{"formula": "ordered Ga0.5Al1.5O3", "sg": "R3", "xc": "DFT-r2SCAN", "ρ [g/cm3]": 4.67, "decomposition energy ΔEd (compound minus competing phases) [meV per atom]": 10, "E_coh per atom [eV/atom]": 6.06}